DFT results

At the DFT-r2SCAN level, GaNaP(0 0 1) (space group C2/m) shows an ionization potential of 2.81 eV. At the r²SCAN+rVV10 level, H₃O₆P₂Rb(1 1 -1) (space group P-1) shows an ionization potential of 6.82 eV.